Computed values

DFT-HSE06 gives a slab cut parallel to the (010) plane of intermetallic Ni5Al (about 11 Å thick ({110} on the underlying cubic axes), with Cu for the outermost Ni) a density of states N(E) averaged over approximately E_F ± 0.2 eV of 0.242 states/eV per atom, a spin polarization near E_F of -11.73 % and a largest on-site spin moment of 0.814 μB. DFT-r2SCAN predicts that tetragonal yttrium hafnium phosphide Y2HfP3 (I4/mmm) has a density of states N(E) averaged over approximately E_F ± 0.2 eV of 0.233 states/eV per atom. DFT-r2SCAN gives a (100) slab of tetragonal intermetallic Fe7Co (I4/mmm) (7.9 Å film) a density of states N(E) averaged over approximately E_F ± 0.2 eV of 0.750 states/eV per atom, a spin polarization near E_F of -71.50 % and a largest on-site spin moment of 3.014 μB. r2SCAN+rVV10 predicts that a (11-20) slab of trigonal intermetallic Co6PdNi (P3m1) (6.3 Å film) has a density of states N(E) averaged over approximately E_F ± 0.2 eV of 0.813 states/eV per atom, a spin polarization near E_F of -66.24 % and a largest on-site spin moment of 2.199 μB. DFT-HSE06 predicts that a (110) slab of cubic intermetallic Sc2CoGa (Fm-3m) (6.8 Å film) (remark: not the ground state) has a density of states N(E) averaged over approximately E_F ± 0.2 eV of 0.402 states/eV per atom, a spin polarization near E_F of 25.83 % and a largest on-site spin moment of 1.873 μB. DFT-PBEsol predicts that a (100) slab of orthorhombic intermetallic Nb4Pt (Fmmm) (3.4 Å film) (remark: doubtful) has a density of states N(E) averaged over approximately E_F ± 0.2 eV of 1.178 states/eV per atom. SOGGA gives a (0001) slab of rhombohedral intermetallic TaNb2Co9 (R-3m) (12.3 Å film) a density of states N(E) averaged over approximately E_F ± 0.2 eV of 0.964 states/eV per atom, a spin polarization near E_F of -33.83 % and a largest on-site spin moment of 1.056 μB. vdW-DF3-opt2 predicts that orthorhombic Cu2HgGeSe2Te2 (Fmm2) has a density of states N(E) averaged over approximately E_F ± 0.2 eV of 0.107 states/eV per atom. DFT-PBEsol predicts that hexagonal lanthanum palladium silver germanide La2PdAgGe2 (P-6m2) has a density of states N(E) averaged over approximately E_F ± 0.2 eV of 0.767 states/eV per atom, a shear modulus (VRH average) of 30.56 GPa, a Young's modulus (Voigt–Reuss–Hill average) of 81.72 GPa, an elastic stiffness constant C11 of 149.9 GPa, an elastic stiffness constant C12 of 87.35 GPa and an elastic stiffness constant C13 of 62.56 GPa. DFT-PBEsol gives a (110) slab of orthorhombic intermetallic Au8Ag3Ga2 (Cmmm) (7.0 Å film) (remark: doubtful) a density of states N(E) averaged over approximately E_F ± 0.2 eV of 0.269 states/eV per atom. r2SCAN+SOC gives a (001) slab of tetragonal strontium iridium gallium germanide SrIr4Ga2Ge4 (I-42m) (8.9 Å film) a density of states N(E) averaged over approximately E_F ± 0.2 eV of 0.473 states/eV per atom. HSE12s gives tetragonal barium calcium antimonide BaCaSb (P4/nmm) a density of states N(E) averaged over approximately E_F ± 0.2 eV of 1.493 states/eV per atom. DFT-r2SCAN predicts that orthorhombic zirconium aluminum nitride Zr3AlN (Cmcm) has a density of states N(E) averaged over approximately E_F ± 0.2 eV of 0.525 states/eV per atom. DFT-PBEsol gives tetragonal intermetallic Nb2Pd (I4/mcm) a density of states N(E) averaged over approximately E_F ± 0.2 eV of 1.113 states/eV per atom. DFT-r2SCAN gives a (110) slab of orthorhombic intermetallic ScHfAg (Pnma) (8.5 Å film) a density of states N(E) averaged over approximately E_F ± 0.2 eV of 0.861 states/eV per atom. DFT-PBEsol gives a slab cut parallel to the (10-10) plane of intermetallic VNi3 (about 8 Å thick, with Co for the outermost Ni) (remark: doubtful) a density of states N(E) averaged over approximately E_F ± 0.2 eV of 1.008 states/eV per atom, a spin polarization near E_F of -38.21 % and a largest on-site spin moment of 1.371 μB. DFT (LDA) predicts that a (010) slab of orthorhombic intermetallic Ba2IrPdIn4 (Amm2) (4.5 Å film) has a density of states N(E) averaged over approximately E_F ± 0.2 eV of 0.613 states/eV per atom. rVV10 gives Co2NiTe6 (P-31m) (remark: doubtful: the k-mesh, or the interpolation on it, may be too coarse) a density of states N(E) averaged over approximately E_F ± 0.2 eV of 0.558 states/eV per atom. DFT-PBEsol predicts that a (110) slab of tetragonal intermetallic Ti2TaMn3 (P4/mmm) (4.2 Å film) has a density of states N(E) averaged over approximately E_F ± 0.2 eV of 1.410 states/eV per atom. DFT-r2SCAN gives a (100) slab of tetragonal intermetallic Ta2Mo (P4/nmm) (8.0 Å film) a density of states N(E) averaged over approximately E_F ± 0.2 eV of 0.999 states/eV per atom. DFT-HSE06 predicts that a (11-20) slab of rhombohedral intermetallic UPt (R-3m) (4.3 Å film) has a density of states N(E) averaged over approximately E_F ± 0.2 eV of 0.685 states/eV per atom, a spin polarization near E_F of -6.89 % and a largest on-site spin moment of 2.141 μB. DFT-PBEsol gives a (100) slab of tetragonal calcium nickel silicide CaNiSi3 (I4mm) (4.0 Å film) (remark: doubtful) a density of states N(E) averaged over approximately E_F ± 0.2 eV of 0.609 states/eV per atom. r2SCAN+D3(BJ) gives a (11-20) slab of rhombohedral barium calcium bismuth oxide Ba2CaBiO6 (R-3) (9.2 Å film) a density of states N(E) averaged over approximately E_F ± 0.2 eV of 1.046 states/eV per atom. DFT-PBEsol predicts that a (101) slab of tetragonal intermetallic Mn3Co7 (P4/mmm) (9.6 Å film) (remark: not the ground state; doubtful) has a density of states N(E) averaged over approximately E_F ± 0.2 eV of 1.297 states/eV per atom, a spin polarization near E_F of -24.23 % and a largest on-site spin moment of 3.161 μB. DFT-PBEsol gives a (101) slab of tetragonal intermetallic IrCo4 (I4/m) (8.9 Å film) a density of states N(E) averaged over approximately E_F ± 0.2 eV of 1.512 states/eV per atom, a spin polarization near E_F of -29.62 % and a largest on-site spin moment of 1.835 μB. DFT-HSE06 gives orthorhombic intermetallic Ca2AgIn (Pmma) (remark: doubtful) a density of states N(E) averaged over approximately E_F ± 0.2 eV of 0.505 states/eV per atom. DFT-HSE06 gives a (100) slab of orthorhombic intermetallic Mg2Rh3In (Cmmm) (11.0 Å film) a density of states N(E) averaged over approximately E_F ± 0.2 eV of 0.358 states/eV per atom. DFT-HSE06 gives a (100) slab of tetragonal yttrium telluride YTe2 (P4/nmm) (6.6 Å film) a density of states N(E) averaged over approximately E_F ± 0.2 eV of 0.607 states/eV per atom. r2SCAN+rVV10 gives rhombohedral manganese palladium telluride MnPdTe2 (R3m) a density of states N(E) averaged over approximately E_F ± 0.2 eV of 0.441 states/eV per atom, a mean magnitude of the group velocity on the Fermi surface of 4.927 10⁵ m/s, a spin polarization near E_F of 24.32 % and a largest on-site spin moment of 4.102 μB. DFT-HSE06 predicts that the (100) surface of Pd5Zn2Si (Pbam) (10.7 Å film) has a density of states N(E) averaged over approximately E_F ± 0.2 eV of 0.219 states/eV per atom. DFT-PBEsol predicts that monoclinic intermetallic MgAu3Zn4 (C2/m) has a density of states N(E) averaged over approximately E_F ± 0.2 eV of 0.228 states/eV per atom. DFT-HSE06 gives a (10-10) slab of hexagonal intermetallic NiIn6Bi2 (P-62m) (20.6 Å film) (remark: doubtful) a density of states N(E) averaged over approximately E_F ± 0.2 eV of 0.365 states/eV per atom.